Simulation summary

Q: What does PBEsol at r2SCAN's lattice give for interstitial C next to interstitial C in 4H-SiC (P63mc) (4H polytype, charge +1, Cs symmetry, local vibrational mode: the 3rd highest of 4, shared by the defect's C and C)?
A: The harm. freq. is 1198 cm-1.

Q: What does r2SCAN+rVV10 give for the reaction La-O + NH3 → La-NH2 + H-O of one molecule with one La-O bond in amorphous phase of La2O3 (one typical reaction site, bond length 2.36 Å, first shell of the attacked La: 6 O, of the leaving O: 4 La at 100°, 120° and 133° to the bond) (remark: barely checked against measurements; a learned potential made the glass; other bonds change too; probably about 0.2 eV too low, to judge by coupled cluster on molecules; the search is unsure in glasses with a metal; includes the molecule's move from another atom, where it may react more easily; the attacked bond doesn't fully break; a higher saddle may lie on the way)?
A: The barrier height from the molecule's lowest-energy configuration adjacent to the bond is 0.76 eV.

Q: What does r2SCAN give for Ge diffusing by the vacancy mechanism in Pd2Si (#189) (at a Pd lattice site with a paired Pd vacancy, rich limits bounded by the pure elements or by spontaneously forming vacancies, no competing compounds included) (remark: this method missed its lab check; diffusion in real samples may be far faster)?
A: The activation energy of diffusion with equilibrium vacancies, Pd-rich is 2.11 eV and the activation energy of diffusion with equilibrium vacancies, Si-rich is 1.07 eV.

Q: What does RPBE ΔSCF on r2SCAN+rVV10 geometries give for a C atom (in a molecule with no bond to the surface; bonded to 3 H and C; one of 4 alike) of intact adsorbed SiH3(NiPr2) on clean Rh(111) surface (coverage = 1.01/nm2) (remark: not checked against measurements; at best metastable, as a reacted form is lower)?
A: The C 1s binding energy shift with respect to C bound to 3 H and another C in gaseous SiH3(NiPr2) (adsorbate-free surface's work function added) is -1.28 eV.

Q: What does r2SCAN+rVV10 on rev-vdW-DF2 geometries give for an ordered monolayer of the amine C8H19N (R-NH2 → RNH2*, R = octyl) on bare Ir(111) surface (coverage 3.93 molecules nm⁻², 1 per surface cell) (remark: this kind of calculation missed its lab check; such changes were mostly too negative)?
A: The work function shift relative to the uncoated surface is -3.14 eV.

Q: What does transition-state theory on r2SCAN+rVV10 give for the reaction W-O + H2S → W-SH + H-O of one molecule with one W-O bond in amorphous phase of WO3 (at one 1.7 Å bond picked for a low product, with the attacked W bonded to 4 O, and the leaving O to 1 W) (remark: not checked against measurements; a learned potential made the glass; other bonds change too; its cells are open ones, with large voids; the attacked bond doesn't fully break; no tunnelling or back reaction)?
A: The log10 of the pre-exponential factor in s⁻¹ at 25 °C, including the zero-point contribution is 13.8, the log10 of the pre-exponential factor in s⁻¹ at 400 °C, including the zero-point contribution is 12.9 and the log10 of the pre-exponential factor in s⁻¹ at 900 °C, including the zero-point contribution is 12.7.

Q: What does HSE06-D3(BJ)//r2SCAN+rVV10 with a CCSD(T) cluster correction give for the etch step (*N)SiF3 + HF(g) → *NH + SiF4(g) (HF breaking the last Si-N back bond, with a neighbouring group of the surface as the proton's relay; once the site has reacted with 2 HF) on β-Si3N4(0001) with 6.0 OH and 6.0 NH per nm² (1.50 nm² cell) (remark: not checked against measurements; the surface is metastable, as it has a lower form)?
A: The adsorption energy of the pre-reaction complex (negative if exothermic) is -0.52 eV, the ΔE (separated reactants → separated products) is -0.54 eV and the ΔE_rxn from isolated reactants to adsorbed products (before desorption) is -0.91 eV.

Q: What does DD-r2SCAN give for a pair made of a P substitutional on Si and a vacancy on the Si sublattice in zinc-blende Si0.5Ge0.5 (ordered-alloy cell, N↑ − N↓ equivalent to 2 μB with defect charge -1 and 1 μB with defect charge -2) (remark: the same atoms are lower as another defect; the spin is unsure)?
A: The configuration coordinate displacement ΔQ for the -1/-2 transition is 3.31 amu^½ Å and the maximum atomic displacement between charge states -1 and -2 is 0.20 angstrom.

Q: What does RPBE at r2SCAN's lattice give for a pair made of Sn on a lattice site and the C self-interstitial in cubic diamond (C) (charge -2, Cs symmetry, local vibrational mode: the 2nd highest of 6 found about its light atoms) (remark: the defect has a further local mode, which wasn't calculated)?
A: The harm. freq. is 1640 cm-1.

Q: What does one-shot HSE06 on r2SCAN+rVV10 orbitals and geometries give for a free-standing rutile (P42/mnm) GeO2(101) slab with 6 cation layers (2×1 supercell, 2 × (O adsorbed as peroxide) per 46 Å² cell on each surface) (remark: not checked against measurements; the k-mesh can miss a band edge)?
A: The bulk-referenced electron affinity (average of the two surfaces) is 6.30 eV.

Q: What does optB88-vdW on rev-vdW-DF2 geometries give for an ordered monolayer of the sulfonic acid C8H18O3S (R-SO3H → RSO3* + ½ H2, R = octyl) on bare Au(111) surface (coverage 3.92 molecules nm⁻², 2 per surface cell) (remark: not checked against measurements; without the herringbone reconstruction)?
A: The average reaction energy per adsorbate (uncoated surface and gas as reference, negative = favourable) is -1.04 eV.

Task: estimate the r2SCAN result for Ta_i in a-SiN:H ([H] = 20 at.%) (q = +3, average of the lowest-energy sites of the cells) (remark: the glass is a bond-switching model).
Answer: electrons lost by Ta according to Bader charge analysis 2.29 e and total magnetic moment 0.5 Bohr magnetons

Q: What does PBEsol on HSE06 geometries give for a La substitutional on Hf in ferroelectric orthorhombic HfO2 (charge +1, spin 1, about C1 symmetry, nucleus: La with 8 O at 2.28 to 3.03 Å, part of the defect, 4.7 Å from the atom with the most spin) (remark: a lower, rearranged state exists; the defect's images may have set the spin's place; the electron may be partly the host's own)?
A: The N↑ − N↓ in the atom's Voronoi cell is 0.051 electrons.

Q: What does r2SCAN ΔSCF give for an N atom (bonded to 4 Ti at 1.85 to 2.42 Å; 2.2 Å from the defect's centre; 0.4 Å into the electrode from the electrode's outer plane that the polarization points towards) at interstitial O (2.6 Å into the electrode from the electrode's outer plane that the polarization points towards) in a stack of TiN(111)/Hf0.5Zr0.5O2/TiN(111) heterostructure with an orthorhombic Hf0.5Zr0.5O2 layer (remark: atoms' shifts narrowly missed their lab check; one small model of the interface; a lower structure may be missing; the stack's own moments are left out)?
A: The XPS binding-energy shift of N 1s from the same atom's defect-free value is -1.15 eV.

Q: What does PBE0-D3(BJ)/SMD//B3LYP-D4 give for Si-Si bond cleavage in Si(SiH3)F2-SiH3 (a cluster model of silicon) by OH⁻ in aqueous solution (no added explicit water, 1 mol L⁻¹ etchant, associative reaction path) (remark: this method missed its lab check; no saddle was found, so a constrained structure stands in for it; with so few waters the separated reactants lie too high, so the etchant seems too reactive)?
A: The Gibbs free energy of the first transition state (Si-O bond formation) relative to the separated reactants at 25 °C is 20.8 kJ/mol.

Q: What does HSE06 on r2SCAN geometries give for an In atom (bonded to 6 O; 3.67 Å from the defect) (the lower in coupling of 2 such) at an O vacancy (charge 0; the missing O was bonded to 2 In and 1 Ga; nearest metals In at 1.6 Å, Ga at 1.7 Å, In at 2.6 Å, In at 3.3 Å and In at 3.6 Å) in amorphous indium gallium oxide with an atomic In:Ga ratio of 2:1 (remark: such values missed their lab check, which had only other elements; a learned potential made the glass; the sign means little, as η is near 1)?
A: The ¹¹⁵In quadrupolar coupling constant C_Q is 222 MHz.

Task: estimate the r2SCAN result for an O atom (bonded to 3 Ga at 1.82 to 2.02 Å) in amorphous In-Ga oxide (In:Ga = 1:5) (defect-free, quenched sample 8) (remark: such values missed their lab check; a learned potential made the glass).
Answer: ¹⁷O quadrupolar coupling constant C_Q 3.24 MHz and quadrupolar asymmetry parameter ηQ 0.77

Task: estimate the one-shot HSE06 on r2SCAN+rVV10 orbitals and geometries result for a free-standing (001) slab of polar orthorhombic (Pca21) Hf0.5Zr0.5O2 with 6 cation layers (polar axis c, Hf and Zr in alternate planes, 1×2 cell, with 2 × (OH⁻ added on the positive face and H⁺ added on the negative face), doped with 1 N for O and 1 F for O per 53 Å² cell, dopants in the outermost cation layer at the polarization's negative face) (remark: not checked against measurements; sensitive to the arrangement of H; the k-mesh can miss a band edge).
Answer: ionization energy (IE) of the surface toward which the polarization points 7.63 eV, ionization energy (IE) at the face with negative polarization charge 7.51 eV, electron affinity (positive polarization face) 2.22 eV, electron affinity (negative polarization face) 2.10 eV and calculated bandgap energy (counting any surface states) 5.41 eV

Task: estimate the LDA on r2SCAN+rVV10 geometries result for a short-circuited Mo(110)/ZrO2(001)/Mo(110) capacitor with a polar Pca2_1 film (8 cation planes thick, bcc Mo strained to fit the film, abrupt single-domain model, polarization counted from cubic fluorite, with 1/2 N added for each outermost cation at its top interface) (remark: not checked against measurements; such voltages were far off in lab checks, mostly with the wrong sign).
Answer: built-in potential at zero displacement field (top minus bottom electron barrier) -0.21 V

Task: estimate the RPBE + transition-state theory with a kT/h prefactor result for a C dangling bond on a C adatom above a second-layer C, back-bonded to three Si, near the interface of nitrided SiO2 with the polar (0001) and (000-1) faces of 4H-SiC (0.5 Å into the amorphous SiO2 from interface 1, the Si face, (0001), of 4H-SiC against nitrided SiO2, total charge 0, reaction: C-H → bare C + H in a nearby bond) (remark: one path at one site in one model; more than one step, with one saddle converged; a lower spin state wasn't relaxed; the same calculation in HSE06 missed its lab check).
Answer: log10(kf/s⁻¹) with zero-point energy correction at 125 °C -49.3 and log10(kf/s⁻¹) with zero-point energy correction at 400 °C -23.7

Q: What does HISS give for O_i in amorphous In2O3 (where, in charge state 0, a peroxide bond joins an O with 2.21 and 2.42 Å bonds to In and an O with 2.25, 2.32 and 2.56 Å bonds to In) (remark: a learned potential made the glass; not checked against measurements, and a related check on crystals missed; one site in one model)?
A: The transition level ε(0/2-) measured down from the CBM is 1.32 eV and the transition level ε(0/2-) measured from the VBM is 1.51 eV.

Task: estimate the HISS result for an N vacancy with added 2 F near the interface of Si3N4 on the polar faces of GaN (1.4 Å into the amorphous Si3N4 from interface 2, the N face, (000-1), of GaN against Si3N4) (remark: one site in one model; not checked against measurements).
Answer: final-minus-initial energy of the passivation reaction, exchanging atoms with molecular F2, at EF = Ev + Eg/2 of GaN -8.31 eV and passivation reaction energy (negative if exothermic) from 2 HF, releasing H2 (Fermi level at mid-gap of GaN) -2.23 eV

Q: What does TASK on r2SCAN+rVV10 geometries give for Zn-doped γ-InSe (space group R3m), 2% Zn on the In sublattice, 3.4×10²⁰ cm⁻³ (bulk layered host, neutral dopants in periodic supercell geometry at the site neighboring 3 Se and 1 In (bottom half of the layer in z), lattice held at undoped r2SCAN+rVV10 values, site sym. 3m, w/o SOC) (remark: the same calculation in HSE06 missed its lab check; another form is close in energy, and other methods may prefer it)?
A: The calculated bandgap shift upon doping, measured between the host-like band edges is -0.037 eV.

Task: estimate the harmonic transition-state theory on RPBE//rev-vdW-DF2 result for the reaction AlH3(N(CH3)3)* → AlH2(N(CH3)3)* + H* on Al-terminated Al3Ti(110) precovered with 15.0 F per nm² (in-plane cell area 1.4 nm²) (remark: the layer has a lower arrangement that the search missed; the barrier may be far too high, as the path may not begin at the reactant's lowest pose; the surface itself rearranges; counts from the reactant's rearranged layer; the top may be too high, as its layer is in a higher form than the reactant's; may include a further rebuilding of the surface; any barrier to entering the layer is left out; may be too fast, as any rise to the separated fragments isn't counted).
Answer: common logarithm of the reaction probability per surface collision from the gas phase at 300 °C, layer blocking not included -17.3

Q: What does rev-vdW-DF2 give for an ordered monolayer of the carboxylic acid C13H26O2 (R-COOH → RCOO* + ½ H2, R = dodecyl) on bare TiC(100) (3.57 molecules per nm², 1 per cell) (remark: not checked against measurements)?
A: The average reaction energy per adsorbate (uncoated surface and gas as reference, negative = favourable) is -1.97 eV, the grafting energy per unit area from the vapour onto the ungrafted surface (negative = favourable) is -7.0 eV/nm² and the bare-surface work function Φ0 is 4.72 eV.

Task: estimate the binary-encounter-Bethe (BEB) theory on G0W0 levels//ωB97X-D3(BJ) result for gaseous ZrPhCl3 (name: trichloro(phenyl)zirconium) (remark: not checked against measurements).
Answer: total electron ionization cross section at 70 eV 28.3 Å², total electron ionization cross section at 100 eV 27.2 Å², total electron ionization cross section at 200 eV 21.2 Å², total electron ionization cross section at 500 eV 12.3 Å² and total electron ionization cross section at 1000 eV 7.38 Å²

Q: What does r2SCAN on HSE06 geometries give for a Sn substitutional on Zr in baddeleyite (ZrO2) (charge -1, spin 1/2, about C1 symmetry, nucleus: O with 3 Zr at 2.13 to 2.21 Å and 1 Sn at 2.32 Å, 2.32 Å from the atom with the most spin) (remark: this charge is never the stable one)?
A: The ¹⁷O CQ is -1.11 MHz and the N↑ − N↓ in the atom's Voronoi cell is 0.086 electrons.

Q: What does rev-vdW-DF2 give for H adsorbed on the Si-terminated (112) surface of tetragonal MoSi2 with 7.3 preadsorbed O atoms per nm² (in-plane cell area 1.24 nm²) (remark: the surface itself rearranges; the layer rearranges into a lower form than its reference; may include a further rebuilding of the surface)?
A: The closest H(ads)–Si(surf) contact is 1.74 angstrom and the closest H(ads)–Mo(surf) contact is 1.83 angstrom.

Q: What does RPBE at r2SCAN's lattice give for C on B's site next to a vacancy of B in BN (F-43m) (charge -1, Cs symmetry, atom: the defect's C, with 4 N as neighbours)?
A: The Einstein frequency along the stiffest axis (all other atoms fixed) is 1018 cm-1.

Q: What does rev-vdW-DF2 give for the surface step Al(CH3)3* + CuI* → Al(CH3)3I* + Cu* on the Al/Cu-terminated (101) surface of θ-CuAl2 (remark: this method puts whole depositions too far uphill)?
A: The ΔE_rxn (species adsorbed separately) is 0.28 eV.

Task: estimate the HISS result for an O vacancy near the interfaces of Hf0.5Zr0.5O2 over SiO2 on Si(001) (0.1 Å into the amorphous SiO2 from interface 2, the first interface of SiO2 with Hf0.5Zr0.5O2, at a site bonded to 1 Hf + 1 Si + 1 Zr, Fermi level at the VBM of Si, against O2 molecules) (remark: one site in one model; not checked against measurements).
Answer: defect formation energy in charge state +1 5.36 eV and defect formation energy in charge state 0 6.67 eV

Q: What does LC-ωPBE-D3(BJ)/SMD//B3LYP-D4 give for the aqueous cleavage of the Si-N bond of Si(NH2)3-NH2 (a cluster model of silicon nitride) by H3PO4 (1 further explicit water, etchant at 1 mol/L, associative path) (remark: this method missed its lab check)?
A: The Gibbs energy change ΔG for forming the prereaction complex from the separated reactants at 25 °C is -33.2 kJ/mol, the Gibbs free energy difference ΔG at 25 °C of transition state 1 (Si-O formation accompanied by H transfer) with respect to the sum of the isolated reactants is -10.2 kJ/mol, the free energy of the adduct intermediate relative to the isolated reactants at 25 °C is -100.2 kJ/mol, the Gibbs free energy of TS2 (Si–N bond cleavage) relative to the separated reactants at 25 °C is -54.6 kJ/mol and the free energy of the product complex with respect to the isolated reactants at 25 °C is -138.8 kJ/mol.